Calculated properties

crystal, space group, system, functional, remark, result
altaite (PbTe), -, -2.4% uniaxial strain along [001], CHGNet 0.3.0 (machine-learned potential), -, "elastic strain energy 0.802 meV/atom; uniaxial stress (+ tensile, − compressive) -0.342 GPa"
WTiSi₂, Pm, "+1.6% uniaxial strain along [100], other dimensions held", PET-MAD-S 1.6 (machine-learned potential), doubtful: it relaxed to a cell whose proportions differ from the given one's by over 8%, "elastic strain energy 4.501 meV/atom; uniaxial stress (+ tensile, − compressive) 6.093 GPa"
tetragonal PbTiO₃, -, -3% biaxial strain in the (001) plane, SCAN, -, elastic strain energy 4.453 meV/atom; mean in-plane stress (negative in compression) -2.472 GPa
2H-Si₀.₅Ge₀.₅, -, -1% uniaxial strain along [1-100], PET-MAD-S 1.6 (machine-learned potential), -, "elastic strain energy 0.947 meV/atom; uniaxial stress (+ tensile, − compressive) -1.370 GPa"
ZrS, P4/nmm, -1% biaxial strain in the (100) plane, PET-MAD-S 1.6 (machine-learned potential), -, elastic strain energy 1.311 meV/atom; mean in-plane stress (negative in compression) -1.264 GPa
NbOCl₃, P4₂/mnm, -2.4% biaxial strain in the (001) plane, rev-vdW-DF2, -, elastic strain energy 3.794 meV/atom; mean in-plane stress (negative in compression) -0.935 GPa
YSc2N3, I4/mmm, "+2.4% biaxial strain in the (001) plane, other dimensions held", rev-vdW-DF2, -, elastic strain energy 18.58 meV/atom; mean in-plane stress (negative in compression) 9.300 GPa
AuCu I, -, +1% biaxial strain in the (001) plane, DFT (PBE), "doubtful: the k-mesh, or the interpolation on it, may be too coarse", elastic strain energy 0.909 meV/atom; mean in-plane stress (negative in compression) 1.062 GPa
SnAl2, Immm, -1.6% biaxial strain in the (010) plane, PET-OMAD-S (machine-learned potential), -, elastic strain energy 2.745 meV/atom; mean in-plane stress (negative in compression) -1.350 GPa
In₂GaAlN₄, Pm, +2% uniaxial strain along [001], DFT (PBEsol), -, "elastic strain energy 3.144 meV/atom; uniaxial stress (+ tensile, − compressive) 3.985 GPa"
PbTiCl3I3, -, "sheet, +0.8% biaxial strain in its plane", DFT (PBEsol), -, "elastic strain energy -0.055 meV/atom; average in-plane stress σ2D (+ tensile, − compressive) 0.113 N/m"
KNbCl₆, F-43m, +1.6% biaxial strain in the (001) plane, DFT-LDA, -, elastic strain energy 0.691 meV/atom; mean in-plane stress (negative in compression) 0.221 GPa
BaCaAl7Ga, P2, +2% biaxial strain in the (010) plane, DFT (PBE), -, elastic strain energy 4.961 meV/atom; mean in-plane stress (negative in compression) 1.821 GPa
Ba3ZrRu2O9, P63/mmc, -2.4% biaxial strain in the (0001) plane, PET-OMAD-S (machine-learned potential), -, elastic strain energy 12.67 meV/atom; mean in-plane stress (negative in compression) -6.418 GPa
W₂MoSi₆, C222, -1% biaxial strain in the (001) plane, DFT (PBE), -, elastic strain energy 3.657 meV/atom; mean in-plane stress (negative in compression) -4.411 GPa
Cd₂HgZnSe₄, Cm, +2% biaxial strain in the (001) plane, PET-OMat-S (machine-learned potential), -, elastic strain energy 4.228 meV/atom; mean in-plane stress (negative in compression) 1.171 GPa